First-principles data

At the one-shot HSE06 on r2SCAN+rVV10 orbitals and geometries level, a vacuum-separated Hf₀.₅Zr₀.₅O₂ (011) slab containing 8 cation planes and constructed from the nonpolar orthorhombic structure (space group Pbcn) (hkl relative to a 4.9 Å × 5.7 Å × 5.2 Å cell, alternating Hf and Zr cation planes, each surface covered with 2 H₂O per 38 Å² cell) (remark: not checked against measurements; it may have no barrier to the lower form; sensitive to the arrangement of H; only metastable; the k-mesh can miss a band edge) shows an E_vac − E_VBM at the surface with the higher E_vac of 7.97 eV, a depth of the valence band maximum below the lower of the two surface vacuum levels of 7.85 eV, an electron affinity of the surface with the higher vacuum level of 1.54 eV, an E_vac − E_CBM on the side where the vacuum level is lower of 1.42 eV and a theoretical energy band gap (counting any surface states) of 6.4 eV.